First-principles data

With r2SCAN meta-GGA, we obtain for tetragonal MgAg₂SiS₄ (I4̄, #82) a mean atomic volume of 21.7 A^3/atom.

With r2SCAN meta-GGA, we obtain for ScAlPAs (P-4m2) a mean atomic volume of 24.4 A^3/atom.